First-principles data

With r²SCAN+rVV10, we obtain for a free-standing (101) film of 6 cation layers cut from polar orthorhombic (Pmn21) HfO2 (indexed on a 3.4 × 5.1 × 3.8 Å cell, 1×2 cell, with 1 × (O²⁻ added on the positive face and O²⁻ taken off on the negative face) per 52 Å² cell) (remark: not checked against measurements; includes the effect of the field from its faces' net charge; it may have no barrier to the lower form; only metastable) a surface excess energy per unit area relative to the parent crystal, averaged over both sides of 2.196 J/m2, an E_rel (reference: bulk monoclinic P21/c) of 707.0 meV per cation and an E_rel with respect to the lowest minimum located for this film of 147 meV per cation.

With HSE06 on r²SCAN+rVV10 geometries, we obtain for a freestanding (001)-oriented ZrO2 thin film 6 cation layers thick, cut from the ferroelectric orthorhombic Pca2_1 phase (bulk P ∥ c, 1×2 cell, 1 × [F⁻(ads) on the +P face, substitutional F_O on the −P face] per 53 Å² cell) (remark: not checked against measurements; includes the effect of the field from its faces' net charge) an area-normalized excess energy ΔE/2A (average of both faces, relative to the crystal and free HF and H2O at 0 K) of 1.221 J/m2 and an excess energy over the bulk monoclinic (P21/c) polymorph and free HF and H2O molecules at 0 K of 401.6 meV per cation.